DFT results

Calculations on ordered CdS0.25Se0.25Te0.5 in No. 111 with r²SCAN yield a V/N of 31.0 Å3/atom.
Calculations on Zr2Nb2VN5 in No. 156 with PET-OMAD-S (machine-learned potential) yield a bulk elastic modulus of 273 GPa.